Nb₃CrC₄ in Pm3̄m, cubic, under biaxial strain of +2% in the (001) plane / LAK / density of states within about 0.2 eV of the Fermi level 0.294 states/eV per atom / spin polarisation near the Fermi level -1.89 % / largest spin moment on one atom 2.588 μB